Boltzmann equation in PET-MAD, on a structure that the potential relaxed and DFT didn't predicts that LiBSe2 (P-4m2) (temperature: 300, grain: 20) has a mean phonon thermal conductivity κ_ph at 300 K and 20 nm grain size from the Boltzmann transport equation with a machine-learned interatomic potential of 8.38 W/(m·K).
r2SCAN+rVV10 predicts that LiBiSe2 (P3m1) has a bulk modulus of 39 GPa.
Boltzmann equation in PET-MAD, on a structure that the potential relaxed and DFT didn't gives IrPTe (Pbca) (temperature: 300) an off-diagonal fraction κ_OD/κ_L at 300 K (phonon Boltzmann transport, MLFF) of 0.85 %, a fraction of the scattering of heat-carrying phonons arising from four-phonon (4ph) processes at 300 K in a Boltzmann transport calculation with a machine learning interatomic potential (MLIP) of 6.5 %, a cutoff MFP giving half of the total lattice thermal conductivity at 300 K by the BTE with a machine-learned force field of 125.3 nm, an a-axis lattice thermal conductivity at 300 K (BTE, machine-learned potential) of 30.33 W/(m·K), a κ_L along b at 300 K (BTE, MLIP) of 31.93 W/(m·K) and a c-axis lattice thermal conductivity at 300 K from the Boltzmann transport equation with a machine-learned potential of 19.92 W/(m·K).
DFT (r2SCAN) gives V2TcC (R-3m) (spin-orbit: if heavy) an ω_log (r2SCAN, with any SOC correction) of 19.7 meV, an intrinsic London penetration depth from r²SCAN, with any correction for spin-orbit coupling of 50 nm, an intrinsic coherence length ξ_0 (r²SCAN, SOC-corrected where applicable) of 71 nm, a relative spread of the superconducting gap over the Fermi surface (r2SCAN, with any SOC correction) of 56 % and a r2SCAN λ⟨ω²⟩ with spin-orbit correction where applied of 558 meV².